Cu-Al compound CuAl2 (space group #140), random substitution of aluminum by copper, 6.2 per 100 lattice sites, or 9% of the Al sites, atoms at rest, averaged over directions by PBEsol + Kubo-Greenwood (remark: not checked against measurements) → electrical resistivity in the T → 0 limit 10.7 μΩ-cm, ρ_res/c (c = defect concentration) 1.7 μΩ cm per % of sites
gas-phase ligand-exchange reaction WOCl4 + Zn(C2H5)2 → WO(C2H5)Cl3 + Zn(C2H5)Cl by transition-state theory with Eckart tunneling on ωB97M-V//ωB97X-D3(BJ) (ωB97X-V for some structures) (remark: not checked against measurements; overstated, as the saddle lies below the reactants; another path may be far faster) → log10 of the bimolecular rate constant in cm³/(molecule·s) at 100 °C (high-pressure limit) -13.0, log10 of the bimolecular rate constant in cm³/(molecule·s) at 200 °C (high-pressure limit) -13.5, log10 of the bimolecular rate constant in cm³/(molecule·s) at 300 °C (high-pressure limit) -13.9, log10 of the bimolecular rate constant in cm³/(molecule·s) at 400 °C (high-pressure limit) -14.1